PBE+U predicts that Sr₂SbVO₆ in P4/mmm has a calculated band gap of 0.0 eV.